DFT results

rhombohedral CaSi2 (R-3m), Ca-rich by 0.2 at.% / RPBE + dilute-defect thermodynamics (remark: the same calculation in r2SCAN missed its lab check on diffusion in compounds) / effective activation energy at 300 °C of diffusion by the Ca vacancy, formation plus migration (in the basal plane) 3.47 eV / effective activation energy at 300 °C of diffusion by the Si vacancy, formation plus migration (in the basal plane) 0.29 eV / effective activation energy at 300 °C of diffusion by the divacancy, formation plus migration (in the basal plane) 3.05 eV / effective activation energy at 300 °C of diffusion by the Ca interstitial, formation plus migration (in the basal plane) 2.71 eV / effective activation energy at 300 °C of diffusion by the Si interstitial, formation plus migration (in the basal plane) 2.94 eV